Simulation summary

| formula | symmetry | system | functional | result |
|---|---|---|---|---|
| trigonal Mn3FeTe4(10-10) surface | P-3m1 | 10.6 Å thick | GGA-PBEsol | mean distance to the closest neighbouring atom 2.634 Å; slab thickness d between the centres of the outermost atoms 9.642 Å; minimum interatomic distance 2.453 Å |
| rhombohedral YSc2AlN4(11-20) surface | R3m | 8.0 Å thick | GGA-PBE | mean distance to the closest neighbouring atom 2.029 Å; slab thickness d between the centres of the outermost atoms 7.074 Å; minimum interatomic distance 1.846 Å |
| Fe3Co2Pt | P4/mmm | (110) surface, 5.9 Å film | GGA-PBE | mean distance to the closest neighbouring atom 2.460 Å; slab thickness d between the centres of the outermost atoms 4.051 Å; minimum interatomic distance 2.405 Å |
| příbramite (copper antimony diselenide) | Pnma | (010) facet, 4.0 Å thick | GGA-PBE | mean distance to the closest neighbouring atom 2.414 Å; slab thickness d between the centres of the outermost atoms 2.350 Å; minimum interatomic distance 2.367 Å |
| trigonal CoCuGa3(11-20) surface | P3m1 | 8.2 Å thick | GGA-PBE | mean distance to the closest neighbouring atom 2.429 Å; slab thickness d between the centres of the outermost atoms 6.447 Å; minimum interatomic distance 2.360 Å |
| Pb2SSe | P4/mmm | (110) surface, 9.0 Å film | GGA-PBEsol | mean distance to the closest neighbouring atom 2.899 Å; slab thickness d between the centres of the outermost atoms 5.963 Å; minimum interatomic distance 2.816 Å |
| Sn4S4Te3Se | - | sheet | GGA-PBEsol | mean distance to the closest neighbouring atom 2.688 Å; thickness between the outermost atoms 3.334 Å; length of lattice vector a 7.576 Å; mean Se–neighbor distance (3 nearest neighbors) 2.691 Å; mean Te–neighbor distance (3 nearest neighbors) 2.905 Å |
| potassium hexafluororhodate(IV) (K2RhF6) | - | thin (10-10)-oriented layer, around 10 angstroms thick, outermost potassium swapped out for rubidium | GGA-PBEsol | mean distance to the closest neighbouring atom 2.110 Å; thickness between the outermost atoms 8.155 Å; nearest-neighbour distance from a substitution site to the rest of the slab 2.762 Å |